Relaxed structures from a DFT study of the reaction HBr* → Br* + H* on Si-terminated Mo3Si(110) precovered with 7.4 Br per nm²

They can include metastable forms and reference structures, such as a clean host or a free molecule. Learned potentials proposed many of the starting structures, and made any amorphous part.

A slab (Br10Mo48Si24), relaxed in rev-vdW-DF2 with the first 32 atoms held:
82
Lattice="11.9807 0 0 -3.9936 11.2955 0 0 0 25" pbc="T T F"
Si 5.99 0 6
Si 9.984 1.412 6
Si 1.997 2.824 6
Si 5.99 4.236 6
Si -1.997 5.648 6
Si 1.997 7.06 6
Si 5.99 8.472 6
Si -1.997 9.884 6
Mo 0.499 0.706 6.865
Mo 3.494 0.706 6.865
Mo -0.499 3.53 6.865
Mo 8.486 3.53 6.865
Mo 4.493 6.354 6.865
Mo 7.488 6.354 6.865
Mo 0.499 9.178 6.865
Mo 3.494 9.178 6.865
Mo 7.987 0.706 7.729
Mo 5.99 2.118 7.729
Mo 3.994 3.53 7.729
Mo 1.997 4.942 7.729
Mo 0 6.354 7.729
Mo -1.997 7.766 7.729
Mo 7.987 9.178 7.729
Mo 5.99 10.589 7.729
Mo 1.498 2.118 8.594
Mo 10.483 2.118 8.594
Mo 6.489 4.942 8.594
Mo 9.485 4.942 8.594
Mo 2.496 7.766 8.594
Mo 5.491 7.766 8.594
Mo -1.498 10.589 8.594
Mo 1.498 10.589 8.594
Si 4.002 1.419 9.41
Si 7.976 2.829 9.431
Si 4.004 5.635 9.422
Si 8.004 7.07 9.428
Si -0.018 8.482 9.419
Si -3.985 11.288 9.413
Si -0.004 4.248 9.466
Si 4.004 9.9 9.454
Mo 6.556 0.796 10.324
Mo 2.53 3.616 10.307
Mo 1.458 6.29 10.337
Mo -1.445 6.431 10.341
Mo 6.55 9.266 10.328
Mo 9.428 0.658 10.351
Mo 5.448 3.429 10.354
Mo -2.564 9.075 10.406
Mo 1.996 0.716 11.083
Mo -0.013 2.117 11.139
Mo 9.963 3.485 11.129
Mo 7.987 4.933 11.146
Mo 5.998 6.376 11.088
Mo 3.975 7.761 11.095
Mo 2.006 9.164 11.124
Mo 0.016 10.61 11.094
Mo 3.564 5.107 12.033
Mo -0.307 7.948 12.041
Mo 7.605 10.81 12.035
Mo 4.347 1.882 12.072
Mo 0.467 4.835 12.125
Mo 4.396 10.516 12.108
Mo 7.576 2.283 12.213
Mo 8.3 7.497 12.209
Si 6.043 0.035 12.675
Si 1.992 2.895 12.702
Si 6.001 4.268 12.666
Si 9.992 5.609 12.665
Si 5.964 8.463 12.652
Si -1.946 9.927 12.722
Si 9.987 1.422 12.868
Si 2.021 7.031 12.853
Br 4.839 5.149 14.488
Br -0.556 8.88 14.505
Br -3.432 10.746 14.484
Br 3.275 1.984 14.564
Br -0.744 5.161 14.589
Br 5.079 9.47 14.58
Br 7.15 2.417 14.748
Br 8.173 7.265 14.737
Br 10.41 1.792 15.108
Br 2.292 7.297 15.138
